First-principles data

## amorphous InGaZnO₄, Zn atom (neighbours O at 1.95, 2.00, 2.11, 2.16 and 2.17 Å; nearest metal In at 3.16 Å; 4.5 Å from the defect) at interstitial H (charge 0; as H on metal; nearest metals Zn at 1.8 Å, Zn at 2.4 Å, Ga at 2.4 Å, In at 2.5 Å and In at 2.9 Å)
LAK on r2SCAN geometries results
remark: a learned potential made the glass; this form is never the stable one in HSE06
s contribution to the local spin moment in the PAW sphere: -0.001 electrons
p spin population ρ_p inside the atom's PAW sphere: 0.001 electrons
spin-up minus spin-down d occupation in the atom's PAW sphere: 0.008 electrons